Simulation summary

When TiIr2Zn [Fm-3m] (element: Zn) is calculated with r2SCAN, harmonic, the square root of the one-axis MSD of zinc atoms at 298 K calculated with the r²SCAN functional is 0.066 Å.
We ran DFT-r2SCAN on Hf2ZrN4 [R-3m] (temperature: 300) and found that its largest principal value of the r2SCAN BTE lattice thermal conductivity tensor at 300 K is 7.33 W m-1 K-1, its directionally averaged lattice thermal conductivity κ_l at 300 K for a monoisotopic composition (Peierls–Boltzmann equation, r2SCAN) is 6.73 W m-1 K-1, its relative weight of four-phonon processes in the scattering of heat-conducting phonons at 300 K (r2SCAN Boltzmann transport) is 12.5 %, its phonon mean free path at which the normalized cumulative κ_L reaches 0.5 (BTE with r2SCAN, T = 300 K) is 19.9 nm, its lattice contribution to the thermal conductivity along a at 300 K (Boltzmann transport, r2SCAN functional) is 7.33 W m-1 K-1 and its b-axis lattice thermal conductivity at 300 K from the Boltzmann transport equation with r2SCAN is 7.33 W m-1 K-1.